Calculated properties

crystal	space group	system	functional	result
monoclinic Cu2Al2Te3Se	C2	-	PBEsol, with HSE06's band energies	acoustic phonons' share of the electrons' resistance, to the nearest 5% 5 %; momentum relaxation time of electrons 150 fs; electron mobility from full matrix elements, along the best axis 1300 cm²/(V s); size of the Seebeck coefficient with 10¹⁸ electrons per cm³, by that model 240 μV/K; electrons' density-of-states mass on HSE06's bands 0.20 mₑ; weighted electron mobility, the mobility times the density-of-states mass to the power 3/2 110 cm²/(V s)
tetragonal CuHgZnAlS4	I-4	carriers: electrons	PBEsol, with HSE06's band energies	acoustic phonons' share of the electrons' resistance, to the nearest 5% 5 %; electrons' density-of-states mass on HSE06's bands 0.21 mₑ